Computed values

1. CrNi14Si [P4/mmm]: r²SCAN DOS at the Fermi level 1.10 per eV per atom
2. CuMnTe4 [P21/c]: r2SCAN+rVV10 orbital-resolved DOS at E_F for Cu 3d (eV⁻¹ per Cu atom) 0.28, orbital-resolved DOS at E_F for Mn 3d (eV⁻¹ per Mn atom) 0.18, orbital-resolved DOS at E_F for Te 5s (eV⁻¹ per Te atom) 0.007, orbital-resolved DOS at E_F for Te 5p (eV⁻¹ per Te atom) 0.36